Computed values

vdW-DF-cx predicts that InCuAu3 in Pmmn, No. 59 (remark: doubtful: it includes the strain energy of another functional's geometry) has a formation energy of -0.05 eV/atom.
rev-vdW-DF2 predicts that TiSnZr2Te8 in C2/m, No. 12 has a formation energy of -0.60 eV/atom.
DFT (r2SCAN) predicts that Zn4MgSe4Te in Cm, No. 8 has a formation energy of -0.90 eV/atom.
OFR2 gives HfLaAs2 in R-3m, No. 166 (remark: doubtful: it includes the strain energy of another functional's geometry) a formation energy of -1.40 eV/atom.
PET-OMAD-S+D3(BJ) (machine-learned potential) gives a nanosheet of HfTeSe4 in P2/m, No. 10 (1 monolayer) a formation energy of -0.47 eV/atom.
DFT (LDA) gives Cu5Sb in C2/m, No. 12 (remark: doubtful: it includes the strain energy of another functional's geometry) a formation energy of 0.08 eV/atom.
r2SCAN+rVV10 gives GaCu2PdSc4 in R-3m, No. 166 a formation energy of -0.56 eV/atom.
DFT-PBEsol gives Cs2SnCl2At2 in I4/mmm a formation energy of -1.40 eV/atom.
LAK predicts that Cu3CoYMg in R3m, No. 160 (remark: doubtful: it includes the strain energy of another functional's geometry) has a formation energy of -0.02 eV/atom.
SCAN+rVV10 gives Nb3W6TaMo2 in Immm a formation energy of -0.09 eV/atom.
DFT (r2SCAN) predicts that Ir8Ti in I4/mmm, No. 139 has a formation energy of -0.30 eV/atom.
hybrid DFT (HSE06) gives Ni5Pt2Co2 in C2/m, No. 12 (remark: doubtful: it includes the strain energy of another functional's geometry) a formation energy of -0.24 eV/atom.